Simulation summary

rubidium zinc germanide Rb2ZnGe (space group Cmcm), V_Zn⁰, supercell size: 32 atoms, reference: pure elements by DFT-PBEsol → formation energy E_f 1.51 eV
strontium iron phosphide SrFe2P2 (space group I4/mmm), (101)-oriented surface, 3.6 Å slab by hybrid DFT (HSE06) → net magnetic moment μ 1.06 μ_B/atom
tantalum indium selenide Ta3In2Se6 (space group C2), V_In⁰, 33-atom host supercell by DFT-PBEsol → D(E) averaged from about 0.4 eV below to about 0.4 eV above E_F 0.394 states/eV per atom
Ir3Ni7 (space group C2/m) by r2SCAN+rVV10 → D(E) averaged from about 0.2 eV below to about 0.2 eV above E_F 1.636 states/eV per atom
SbS2, Bi substituting for S (next to 1 Sb) in a sheet, 1 in 20 by DFT (r2SCAN) → energy of substitution 1.65 eV
magnesium rhodium silicide MgRh2Si (space group Fm-3m), (110)-oriented surface, 6.3 Å slab by DFT (LDA) (remark: doubtful: it includes the strain energy of another functional's geometry) → γ_surf 1.72 J m-2
trivanadium tetrasulfide (space group P6_3/m), Br_S (4-fold site), 1/16 substitution by r2SCAN+D3(BJ)-ATM (remark: doubtful: it includes the strain energy of another functional's geometry) → energy of substitution 0.75 eV
intermetallic Pt3Ni4 (space group Immm) by BEEF-vdW → net magnetic moment μ 0.56 μ_B/atom